First-principles data

Ti2Pd3In2 in R-3m by r2SCAN => average volume per atom 18.0 Å³ per atom
Y2TiPt3Si4 in P-4m2 by r2SCAN => ratio of absorption cross-section to particle volume for a small sphere suspended in water at wavelengths of 400 to 700 nm 17 μm²/μm³, ratio of absorption cross-section to particle volume for a small sphere suspended in water at wavelengths of 700 to 1350 nm 5.5 μm²/μm³